Calculated properties

## bare CoSi2(111), ending in a Si-Co-Si trilayer, surface Co atom (bonded to 7 Si, and to Cl of the adsorbate; 0.5 Å below the adsorbate-free surface's top heavy atom) beside reacted ZrCl4 (split into Cl3Zr (on Co and Si) and Cl (on Co and Si)), coverage 0.91 per nm²
RPBE ΔSCF on r2SCAN+rVV10 geometries results
remark: its lab check passed, but had no case like this; its calibration, in a metal, may not carry over; other products may be lower
core-level Co 2p3/2 binding energy (from the Fermi level, calibrated to one measured line): 778.33 eV

## bare Co(0001), surface Co atom (bonded to H and 9 Co; level with the adsorbate-free surface's top heavy atom; one of 2 alike) beside reacted BuSH (split into C4H9S (on Co) and H (on Co)), coverage 1.19 per nm²
r2SCAN ΔSCF on r2SCAN+rVV10 geometries results
remark: its lab check passed, but had no case like this; its calibration, in a metal, may not carry over; other products may be lower; about the mean of a spin-split line
core-level Co 2p3/2 binding energy (from the Fermi level, calibrated to one measured line): 778.35 eV